Formula, Symmetry, Case, Functional, Remark, Result
monoclinic HfO2, P21/c, "C on O's site, charge +3, at a 3-fold site of O, C1 symmetry", PBEsol at r²SCAN's lattice, -, mean C–O distance (defect C to 2 O neighbours) 1.396 Å
gaseous VH2, -, name: vanadium dihydride, binary-encounter-Bethe (BEB) theory on Hartree-Fock orbitals with an ωB97M-V threshold, not checked against measurements; its ionization threshold is unsure; Hartree-Fock's electronic state may differ from DFT's, total electron impact ionisation cross-section at 10 eV 0.487 Å²; total electron impact ionisation cross-section at 12 eV 1.19 Å²; total electron impact ionisation cross-section at 15 eV 2.32 Å²; total electron impact ionisation cross-section at 20 eV 3.70 Å²; total electron impact ionisation cross-section at 30 eV 5.07 Å²; total electron impact ionisation cross-section at 50 eV 5.72 Å²
gas-phase dissociation Ge(OMe)2⁺ (rearranged) → Ge(OMe) + OCH3⁺ (rearranged), -, -, ωB97M-V//ωB97X-D3(BJ), not checked against measurements, E_diss at 0 K 2.21 eV
gas-phase reaction SiH3(NHMe) → SiH3 + NHMe, -, -, r²SCAN-D4//PBE0-D3(BJ), not checked against measurements, ΔH_diss(298 K) of the bond 365.6 kJ mol⁻¹
free-standing (10-10)-cut membrane of corundum-structured Al₂O₃ (R-3c) comprising 9 cationic layers, -, "pristine surface, indexed using lattice parameters 4.8, 4.8 and 13.0 Å", one-shot HSE06 on r²SCAN+rVV10 orbitals and geometries, this method missed its lab check; the k-mesh can miss a band edge, ionization energy (IE) from the bulk VBM to the mean vacuum level of the two faces 8.70 eV
"tetragonal (P42/nmc) HfO₂:Nb,N with Nb at a cation-site fraction of 12.5% and N at an anion-site fraction of 6.25%", -, "cell and ions relaxed to zero stress, single Hf₂₈Nb₄O₆₀N₄ SQS cell", HSE06, "the same calculation in r2SCAN+rVV10 missed its lab check; the tetragonal cell is distorted, and is tetragonal only on average", "mean strain-clamped static permittivity, electronic plus ionic 40.1; lowest principal clamped static permittivity ε^S 18.8; second-largest principal static permittivity at constant strain 47.0; maximum principal static dielectric constant, strain-clamped 54.6"
CH3C(CH2)OH adsorbed on Mo(110), -, -, detailed balance with unit sticking on optB88-vdW//rev-vdW-DF2, the same calculation in rev-vdW-DF2 missed its lab check on binding energies, log10(k_des/s⁻¹) at 200 °C -1.3; log10(k_des/s⁻¹) at 300 °C 2.1; log10(k_des/s⁻¹) at 400 °C 4.5
the gas-phase reaction Ru(cymene)(tmm) → Ru(tmm) + cymene, -, "cymene: p-cymene, tmm: trimethylenemethane", r²SCAN+rVV10//PBE0-D3(BJ), not checked against measurements, molar reaction enthalpy at 298 K 320.4 kJ mol⁻¹
an isolated pair of neutral Sr and Zr atoms, -, "lowest electronic state found, relative to the separate atoms", scalar-relativistic CCSD(T), not checked against measurements, interaction energy ΔE_int at 1.1 Å 138.4 eV; interaction energy ΔE_int at 1.2 Å 93.12 eV; interaction energy ΔE_int at 1.3 Å 62.63 eV; interaction energy ΔE_int at 1.4 Å 42.51 eV; interaction energy ΔE_int at 1.5 Å 28.98 eV; interaction energy ΔE_int at 1.6 Å 19.77 eV
gas-phase reaction Hf(MeCp)2Me(OMe) + H2O → Hf(MeCp)Me(OH)(OMe) + MeCpH, -, -, CCSD(T)//PBE0-D3(BJ), not checked against measurements; the barrier from the reactants' complex may be much higher, single-step enthalpy barrier at 298 K from separated reactants 83.9 kJ mol⁻¹
unsupported (111) nanosheet comprising 5 cationic layers of m-Hf₀.₅Zr₀.₅O₂ (P21/c), -, "alternating Hf/Zr layers, coverage of 4 H₂O per 49 Å² surface cell on each side", r²SCAN+rVV10, not checked against measurements; sensitive to the arrangement of H, average bond length of 3-fold coordinated O at the surface with the lower vacuum level 2.11 Å; ⟨q_Bader⟩ of O bound to 3 cations at the lower-E_vac surface -1.31 e; average bond length of 4-fold coordinated O at the surface with the lower vacuum level 2.18 Å; ⟨q_Bader⟩ of O bound to 4 cations at the lower-E_vac surface -1.35 e; mean bond distance of OH attached to 1 cation on the side with the lower vacuum level 2.13 Å; average OH Bader charge on the termination with the lower vacuum level (species bound to 1 cation) -0.70 e
C, No. 227, "Li interstitial, q = -1, no scattering by free electrons or holes", r²SCAN + T-matrix and Boltzmann transport, this method missed its lab check on dopants that give free carriers, defect concentration nd that lowers κL by 10% at 300 K 2.7e+18 cm^-3; defect concentration nd that lowers κL by 50% at 300 K 4e+19 cm^-3
reaction Al(CH3O)* → Al* + CH3O* on Al-terminated Al3Ta(110), -, -, r²SCAN+rVV10//rev-vdW-DF2, "the same calculation in rev-vdW-DF2 missed its lab check; no saddle, as the path falls straight to the products", "barrier along the proposed path, relative to the adsorbed reactant 0.39 eV"
the gas-phase reaction SnMe(OMe)3 → SnMe(OMe)2 + OMe, -, -, r²SCAN-D4//PBE0-D3(BJ), not checked against measurements, ΔH_diss(298 K) of the bond 290.5 kJ mol⁻¹
amorphous phase of InGaZnO₄ (270 K/ps quench), -, "O atom (bonded to 1 Ga and 2 Zn; 2.51 Å from the defect) at an O vacancy (charge +2; the missing O was bonded to 1 In, 1 Ga and 1 Zn; nearest metals In at 1.9 Å, Zn at 2.0 Å, Ga at 2.5 Å, Ga at 3.1 Å and Ga at 3.3 Å)", LAK on r²SCAN geometries, such values missed their lab check; a learned potential made the glass, ¹⁷O C_Q 4.33 MHz
gas-phase oxidative addition CoCp(CO) + HCl → CoHCpCl(CO), -, -, PW6B95-D3(BJ)//ωB97X-D3(BJ), the same calculation in ωB97M-V missed its lab check on activation energies, enthalpy barrier at 298 K with respect to the free reactants on the triplet potential energy surface 38.1 kJ mol⁻¹
"reaction Si(GeH₃)(SiH₃)₂-H + F⁻ (Si-H cleavage, aqueous, SiGe cluster model)", -, "microsolvated by 3 extra waters, 1 mol/L etchant, associative route", ωB97M-V/C-PCM//B3LYP-D4, this method missed its lab check; the change with temperature is unreliable, log10 of the reaction rate per bond in 1/s from the Eyring equation at 80 °C with 1 M etchant -7.9
interstitial fluorine impurity just beneath the (111) face of copper, -, "F areal density 2.0 nm⁻², energetically preferred site in the top 2.15 Å of the solid", r²SCAN+rVV10 on rescaled rev-vdW-DF2 geometries, the same calculation in rev-vdW-DF2 missed its lab check on pure metals, "energy of absorption per F atom from HF gas, releasing ½ H₂ gas (negative for exothermic uptake) 2.44 eV; energy referenced to fluorine adsorbed on the surface 2.94 eV"
one F atom replacing one O atom in amorphous In-Ga-Zn oxide (In:Ga:Zn atomic ratio 5:1:3), -, "O site originally coordinated by Zn (2.10 Å) and three In (2.10, 2.12 and 2.33 Å)", r2SCAN, "a learned potential made the glass; not checked against measurements; one site in one model; in a larger cell the conduction band may take its electrons; the ion has left its site, so it's more like an interstitial near a neutral vacancy", (+/-) defect level below the bottom of the conduction band -1.01 eV
the gas-phase reaction Sn(iBu)4 → Sn(iBu)3 + iBu, -, -, a collision-limit estimate on r²SCAN-D4//PBE0-D3(BJ), not checked against measurements, common logarithm of an upper bound on the high-pressure-limit rate constant in s⁻¹ at 200 °C -6.5; common logarithm of an upper bound on the high-pressure-limit rate constant in s⁻¹ at 300 °C -1.6; common logarithm of an upper bound on the high-pressure-limit rate constant in s⁻¹ at 400 °C 1.8
zinc-blende GaAs, F-43m, "vacancy of As, net spin 1 μB at charge 0 and 0 μB at charge -1", HSE06, one charge is never the lowest (negative U), "generalized coordinate change ΔQ, charge states 0/-1 10.77 amu^½ Å; largest atomic displacement between the 0 and -1 charge states 0.93 Å"
a free-standing (001) film of 6 cation layers cut from polar orthorhombic (Pca21) ZrO2, -, "polar axis c, 1×2 cell, with 2 × (OH⁻ added on the positive face and H⁺ added on the negative face), doped with 1 Ge for Zr per 53 Å² cell, dopants in the middle layers", r²SCAN+rVV10, not checked against measurements, "energy of solution of germanium from rutile GeO₂, forming monoclinic ZrO₂ 0.792 eV per Ge"
B substituting for Se in free-standing monolayer InSe, -, -, HSE06, such values missed their lab check, (+/0) defect level above the top of the valence band 0.78 eV; (+/0) defect level below the bottom of the conduction band 1.49 eV; (+1/0) charge transition level relative to the vacuum level -5.65 eV; (0/-) defect level above the top of the valence band 1.30 eV; (0/-) defect level below the bottom of the conduction band 0.97 eV; (0/-1) charge transition level relative to the vacuum level -5.13 eV
"In-Ga-Zn oxide (amorphous, 1:1:2 metal atomic ratio)", -, "O atom (bonded to 1 In, 1 Ga and 2 Zn at 1.85 to 2.32 Å), defect-free, melt-quenched sample 4", r²SCAN with semicore states, "such values missed their lab check; a learned potential made the glass; the sign means little, as η is near 1", ¹⁷O C_Q -2.99 MHz
t-phase (P42/nmc) Hf₀.₅Zr₀.₅O₂ with La dopants on 6.25% of cation sites and both compensating (1.56%) and uncompensated (1.56%) vacancies on the O sublattice, -, "cell and ions relaxed to zero stress, single Hf₁₅Zr₁₅La₂O₆₂ SQS cell", PBEsol, "not checked against measurements; the tetragonal cell is distorted, and is tetragonal only on average; the cell is held, and may deform if free; the atoms moved further after the cell was relaxed, which leaves some stress", mean optical dielectric constant 5.55
HNEt2 adsorbed on bare Ru(0001), -, "not dissociated, surface concentration 0.99E14 cm-2", r²SCAN+rVV10, -, "Q_Bader(adsorbate), net 0.09 e; work function shift upon adsorption -1.32 eV"
Si, -, "Ta interstitial, charge +1, spin 1, about C3v symmetry, nucleus: Si with 4 Si at 2.35 to 2.44 Å and 1 Ta at 2.75 Å, 2.75 Å from the atom with the most spin, mean of 3 alike", DD-PBE0 on HSE06 geometries, the ground state is unsure; sensitive to the k-mesh; the isotropic part lacks core polarization, ²⁹Si Fermi contact term -3.05 MHz; anisotropic part b of the silicon-29 hyperfine interaction (where A∥ = a + 2b) -6.89 MHz
SiGe (F-43m) with a substitutional aluminum concentration of 1.5×10²¹ cm⁻³ (6.25% of the germanium sublattice), -, "ordered alloy, neutral dopants in a periodic supercell, undoped r2SCAN lattice parameters, without SOC", r2SCAN, not checked against measurements, position of the L conduction-band minimum relative to Ec before doping 0.421 eV; change from undoped to doped in the band-edge-referenced energy of the L conduction valley 0.072 eV
Pca21-phase Hf₀.₅Zr₀.₅O₂ doped with 12.5% Al and 6.25% Ti (cation-site basis) and containing 3.12% compensating O vacancies (O-site basis), -, "zero stress, single Hf₁₃Zr₁₃Al₄Ti₂O₆₂ SQS, single domain, axis 1 ∥ long axis, axis 3 ∥ P (fluorite reference)", HSE06, not checked against measurements; the polar phase is strongly distorted; a more distorted form of the stress-free polar phase is lower, C44 73 GPa; C55 33 GPa; C66 78 GPa
a-InGaO (In:Ga = 1:2), -, "O atom (bonded to 1 In and 3 Ga at 1.88 to 2.34 Å), defect-free, melt-quenched sample 1", LAK on r²SCAN geometries, such values missed their lab check; a learned potential made the glass, ¹⁷O C_Q -2.83 MHz
"Pca2₁ HfO₂ with 3.12% Sr on cation sites, compensated by vacancies on 1.56% of O sites", -, "(001) film, -1% epitaxial strain, one Hf₃₁SrO₆₃ SQS supercell", r²SCAN+rVV10, not checked against measurements, "mean strain-clamped static permittivity, electronic plus ionic 20.2; out-of-plane static dielectric constant at fixed strain 21.4; mean optical dielectric constant 4.69; low-frequency dielectric constant along [100], the long axis, at constant strain 18.2; low-frequency dielectric constant along [010], clamped cell 21.0; polar-axis (c) static dielectric constant, strain-clamped 21.4"
amorphous SiO₂ with 4.1 OH/nm², -, "reaction WF6 → WF5* + F* at a full inhibitor layer of bis(dimethylamino)dimethylsilane (bound by SiMe2(NMe2)2 + H* → SiC4H12N* + C2H7N; 2.1 per nm²), less one molecule per cell,, surface cell area 1.45 nm²", optB88-vdW//r²SCAN+rVV10, "not checked against measurements; a product has no bond to the surface, and might desorb; one patch of a glass that a learned potential made; the reference layer relaxed to a lower form; the slab has a lower form", energy change of reaction from isolated reactants to adsorbed products -0.97 eV